First-principles data

formula & space group & theory & result \\
\hline
V2OS3 & Cc & r²SCAN+rVV10 & theoretical density 3.51 g/cm3; decomposition energy (negative if stable) 84 meV/atom; E_coh per atom 5.05 eV atom⁻¹; density of states at the Fermi energy 0.06 per eV per atom \\
NaPb3PmO5 & P21/m & r²SCAN & formation enthalpy -1.9 eV atom⁻¹ \\
Sc2Si5Sb3 & C2/m & r²SCAN+rVV10 & theoretical density 4.18 g/cm3; decomposition energy (negative if stable) 69 meV/atom; E_coh per atom 4.47 eV atom⁻¹; density of states at the Fermi energy 0.12 per eV per atom \\
CuInXeBr4 & P-3 & r²SCAN+rVV10 & cell volume per atom 31 Å³ per atom \\